Computed values

SrYSi4N7 [P63mc] was studied in PBEsol ΔSCF, where its Stokes shift ΔS for Ce³⁺ ions equals 0.62 eV.

Within PBEsol ΔSCF, SrB2S4 [R-3] is found to have a Stokes shift ΔS for Ce³⁺ ions of 0.32 eV.

LaBr2F [P63/mmc] was studied in PBEsol ΔSCF, where its Stokes shift ΔS for Ce³⁺ ions equals 0.16 eV and its Ce³⁺ 5d level depth below the CBM equals 0.28 eV.

CaP2O4F4 [C2/c] was studied in PBEsol ΔSCF, where its Stokes shift ΔS for Ce³⁺ ions equals 0.25 eV.